Calculated properties

When cubic KMgF₃(110) deposited on tetragonal AlGaAs₂(100) [zincblende (110)], fit 2 is calculated with r2SCAN+rVV10, the work per unit area to separate the interface into two free surfaces is 1.17 J/m2, the minimum distance across the interface d_min is 1.84 Å and the potential step due to the interface dipole is -1.98 eV. When tetragonal Pd₄S(100) deposited on cubic Cu(110), fit 2 is calculated with r2SCAN+rVV10, the work per unit area to separate the interface into two free surfaces is 3.56 J/m2, the minimum distance across the interface d_min is 2.43 Å and the contact potential difference (CPD) is 0.214 eV. We ran r2SCAN+rVV10 on P63mc GaN(0001)A on P63/mmc GaS(0001), fit 2 and found that its work per unit area to separate the interface into two free surfaces is 0.476 J/m2, its minimum distance across the interface d_min is 1.65 Å and its potential step due to the interface dipole is -0.164 eV. When rhombohedral PtCoO₂(01-12) deposited on cubic BaMoO₃(100), fit 4 is calculated with r2SCAN+rVV10, the work per unit area to separate the interface into two free surfaces is 1.66 J/m2, the minimum distance across the interface d_min is 2.04 Å and the contact potential difference (CPD) is 1.93 eV. When cubic NbN(100) deposited on hexagonal YCuO₂(11-22) is calculated with r2SCAN+rVV10 (remark: this method failed a lab check: work of separation), the work per unit area to separate the interface into two free surfaces is 1.48 J/m2. When tetragonal TiAl(101) deposited on rhombohedral PtCoO₂(0001) is calculated with r2SCAN+rVV10, the work per unit area to separate the interface into two free surfaces is 7.37 J/m2, the minimum distance across the interface d_min is 2.54 Å and the contact potential difference (CPD) is -0.851 eV. When hexagonal Si₃N₄(11-20) deposited on tetragonal ZnSnAs₂(101) is calculated with r2SCAN+rVV10, the work per unit area to separate the interface into two free surfaces is 2.07 J/m2, the minimum distance across the interface d_min is 1.88 Å and the potential step due to the interface dipole is 0.582 eV. We ran r2SCAN+rVV10 on tetragonal MoO₂(001) deposited on tetragonal Nb₅Se₄(110) and found that its work per unit area to separate the interface into two free surfaces is 1.48 J/m2, its minimum distance across the interface d_min is 2.05 Å and its contact potential difference (CPD) is 0.741 eV. When cubic NaBr(100) deposited on cubic Cu₃TaTe₄(100) is calculated with r2SCAN+rVV10, the work per unit area to separate the interface into two free surfaces is 0.477 J/m2, the minimum distance across the interface d_min is 2.62 Å and the potential step due to the interface dipole is -0.321 eV. When cubic YZn(100) deposited on cubic Pb(100), fit 4 is calculated with r2SCAN+rVV10, the work per unit area to separate the interface into two free surfaces is 2.28 J/m2, the minimum distance across the interface d_min is 3.29 Å and the contact potential difference (CPD) is -0.726 eV. We ran r2SCAN+rVV10 on Pm-3m K3OI(100) on Fm-3m HfO2(110) and found that its work per unit area to separate the interface into two free surfaces is 1.74 J/m2, its minimum distance across the interface d_min is 2.03 Å and its potential step due to the interface dipole is -3.58 eV. When I4/mcm RbN3(001) on Fd-3m Ge(100) is calculated with r2SCAN+rVV10, the work per unit area to separate the interface into two free surfaces is 0.596 J/m2, the minimum distance across the interface d_min is 2.06 Å and the potential step due to the interface dipole is -0.770 eV. We ran r2SCAN+rVV10 on cubic TbZn(100) deposited on cubic InSb(110) (remark: this method failed a lab check: work of separation) and found that its work per unit area to separate the interface into two free surfaces is 1.94 J/m2. We ran r2SCAN+rVV10 on cubic MgAg(100) deposited on cubic TiN(100) and found that its work per unit area to separate the interface into two free surfaces is 1.23 J/m2, its minimum distance across the interface d_min is 2.44 Å and its contact potential difference (CPD) is 1.41 eV. When cubic RhSi(100) deposited on cubic Nb₃Ge(100) is calculated with r2SCAN+rVV10, the work per unit area to separate the interface into two free surfaces is 3.31 J/m2, the minimum distance across the interface d_min is 2.48 Å and the contact potential difference (CPD) is 0.916 eV. We ran r2SCAN+rVV10 on rhombohedral LiCoO₂(0001) deposited on orthorhombic Si₂CN₄(100) and found that its work per unit area to separate the interface into two free surfaces is 0.584 J/m2, its minimum distance across the interface d_min is 1.93 Å and its potential step due to the interface dipole is -2.02 eV. When Fm-3m CoO(100) on F-43m InP(100) is calculated with r2SCAN+rVV10, the work per unit area to separate the interface into two free surfaces is 0.988 J/m2, the minimum distance across the interface d_min is 2.22 Å and the potential step due to the interface dipole is -0.430 eV. We ran r2SCAN+rVV10 on rhombohedral Ba₃Nb₂O₈(0001) deposited on cubic Cu₂O(111) and found that its work per unit area to separate the interface into two free surfaces is 1.03 J/m2, its minimum distance across the interface d_min is 1.86 Å and its potential step due to the interface dipole is -2.93 eV. We ran r2SCAN+rVV10 on hexagonal La(0001) deposited on rhombohedral SbI₃(0001) (remark: this method failed a lab check: work of separation) and found that its work per unit area to separate the interface into two free surfaces is 1.82 J/m2. We ran r2SCAN+rVV10 on monoclinic HfSe₃(001) deposited on cubic InSb(110) and found that its work per unit area to separate the interface into two free surfaces is 0.193 J/m2, its minimum distance across the interface d_min is 2.70 Å and its potential step due to the interface dipole is 0.954 eV. We ran r2SCAN+rVV10 on F-43m InSb(110) on P21/m TiS3(10-1) and found that its work per unit area to separate the interface into two free surfaces is 0.386 J/m2, its minimum distance across the interface d_min is 2.65 Å and its potential step due to the interface dipole is -0.471 eV. When orthorhombic AlInN₂(010) [wurtzite (10-10)] deposited on hexagonal BaNiO₃(10-10) is calculated with r2SCAN+rVV10, the work per unit area to separate the interface into two free surfaces is 1.45 J/m2, the minimum distance across the interface d_min is 2.27 Å and the potential step due to the interface dipole is 2.39 eV. We ran r2SCAN+rVV10 on P4/nmm ZrS(001) on Cmcm CaSO4(010) (remark: this method failed a lab check: work of separation) and found that its work per unit area to separate the interface into two free surfaces is 0.385 J/m2. We ran r2SCAN+rVV10 on tetragonal PdS(001) deposited on cubic Ge(100) and found that its work per unit area to separate the interface into two free surfaces is 1.59 J/m2, its minimum distance across the interface d_min is 2.31 Å and its potential step due to the interface dipole is 0.822 eV. We ran r2SCAN+rVV10 on monoclinic Ga₂O₃(100) deposited on tetragonal MgF₂(100) and found that its work per unit area to separate the interface into two free surfaces is 0.907 J/m2, its minimum distance across the interface d_min is 1.93 Å and its potential step due to the interface dipole is -1.15 eV. When P-6m2 WN(10-10) on P-42m AgIn5Se8(001) is calculated with r2SCAN+rVV10 (remark: this method failed a lab check: work of separation), the work per unit area to separate the interface into two free surfaces is 0.465 J/m2. When cubic Al(111) deposited on orthorhombic ZnSb(001), fit 2 is calculated with r2SCAN+rVV10 (remark: this method failed a lab check: work of separation), the work per unit area to separate the interface into two free surfaces is 0.885 J/m2. We ran r2SCAN+rVV10 on hexagonal GdInO₃(11-20) deposited on tetragonal CuInS₂(101) and found that its work per unit area to separate the interface into two free surfaces is 0.871 J/m2, its minimum distance across the interface d_min is 2.11 Å and its potential step due to the interface dipole is -1.14 eV. When hexagonal Cr₂AlC(0001) deposited on cubic CuAu₃(111) is calculated with r2SCAN+rVV10, the work per unit area to separate the interface into two free surfaces is 4.07 J/m2, the minimum distance across the interface d_min is 2.70 Å and the contact potential difference (CPD) is -0.449 eV. We ran r2SCAN+rVV10 on the Cu(001)–W₂C(111) (ζ-Fe2N type) interface and found that its reversible work per unit area to separate the interface into two free surfaces is 3.35 J/m2, its min(W_sep, 2γ_metal) is 3.35 J/m2, its contact angle (CA) is 49.0 ° and its film–substrate separation is 1.56 Å. We ran r2SCAN+rVV10 on cubic K₂Te(111) deposited on cubic BaSnO₃(100) and found that its work per unit area to separate the interface into two free surfaces is 0.820 J/m2, its minimum distance across the interface d_min is 2.64 Å and its potential step due to the interface dipole is -1.85 eV. We ran r2SCAN+rVV10 on rhombohedral RbLaO₂(10-14) deposited on cubic RbH(100) and found that its work per unit area to separate the interface into two free surfaces is 0.247 J/m2, its minimum distance across the interface d_min is 2.89 Å and its potential step due to the interface dipole is 0.129 eV.